Calculations on tetragonal Mg2CuF6 (P4_2/mnm, #136) with r2SCAN meta-GGA yield a nearest neighbours (Cu–F) of 1.93 Å and a nearest neighbours (Mg–F) of 1.94 Å.

Calculations on monoclinic SrLiB3S6 (Cc, #9) with r2SCAN meta-GGA yield a largest longitudinal e of 0.16 C/m², a largest longitudinal d of 5.2 pC/N, a largest shear d of 10.3 pC/N, a size of hydrostatic d of 2.3 pC/N, a largest longitudinal g of 77.2 mV m/N and a largest thickness coupling k2 of 0.6 %.

Calculations on tetragonal AlGaSrTe4 (P4/nbm, #125) (at 300 kelvin) with r2SCAN+rVV10 yield a lattice thermal conductivity of 1.8 W/(m K), an isotopically pure lattice thermal conductivity of 1.9 W/(m K), a lattice thermal conductivity in 100 nm grains of 1.3 W/(m K), a lattice thermal diffusivity of 1.5 mm²/s, an isochoric heat capacity of 1.21 MJ/(m³ K) and a heat capacity weighted anharmonic linewidth percent of frequency of 1.3.

Calculations on tetragonal Rh2CaGe2 (I4/mmm, #139) with r2SCAN meta-GGA yield a mean phonon frequency (Ca) of 160 cm-1, a mean phonon frequency (Rh) of 170 cm-1 and a mean phonon frequency (Ge) of 193 cm-1.